Formula; Symmetry; Method; V/N [A^3/atom]
WHf3O8; Immm; PET-OMat-S (machine-learned potential); 12.6
ordered Cd0.8Hg0.2Se0.2Te0.8; I4mm; r2SCAN+rVV10; 26.7